According to Boltzmann equation in the hybrid HSE06, BiLa<sub>4</sub>LuO<sub>24</sub>V<sub>6</sub> (I-4m2) has a mean relative phonon linewidth at 300 K (HSE06) of 9.6 %.
At the Boltzmann equation in the hybrid HSE06 level, Ag<sub>3</sub>CuMg<sub>4</sub>Sb<sub>4</sub> (I-4m2) (temperature: 300) shows a mean relative phonon linewidth at 300 K (HSE06) of 5.5 % and an off-diagonal share of the phonon thermal conductivity at 300 K calculated with HSE06 of 36 %.
At the Boltzmann equation in the hybrid HSE06 level, B<sub>2</sub>O<sub>3</sub> (Fdd2) (temperature: 300) shows a mean relative phonon linewidth at 300 K (HSE06) of 29.3 %.
According to Boltzmann equation in the hybrid HSE06, alpha-AgMgSb (temperature: 300) has a mean relative phonon linewidth at 300 K (HSE06) of 6.9 % and an off-diagonal share of the phonon thermal conductivity at 300 K calculated with HSE06 of 42 %.
According to Boltzmann equation in the hybrid HSE06, Mn<sub>4</sub>O<sub>8</sub>Rb (Cm) (temperature: 300) has a mean relative phonon linewidth at 300 K (HSE06) of 2.5 % and a wave-like tunneling fraction of κ<sub>L</sub> at 300 K from the Boltzmann transport equation with HSE06 of 2.85 %.
At the Boltzmann equation in the hybrid HSE06 level, KO<sub>2</sub>V (C2/m) (temperature: 300) shows a mean relative phonon linewidth at 300 K (HSE06) of 2.4 % and a wave-like tunneling fraction of κ<sub>L</sub> at 300 K from the Boltzmann transport equation with HSE06 of 2.64 %.